First-principles data

CuSiSb₂ in P4/mmm, no. 123, at 6 gigapascals | DFT-PBE | atomic volume 19.4 Å³/atom
PtPdNi2Si4 in Pm, +1% biaxial strain in the (010) plane | DFT (LDA) | atomic volume 13.2 Å³/atom
niobium titanium oxide NbTi₃O₈ in C222, no. 21 | SevenNet-0 (machine-learned potential) | atomic volume 12.2 Å³/atom
Zn₈S₇Se in P3m1, no. 156 | Stillinger-Weber (force field) | atomic volume 20.2 Å³/atom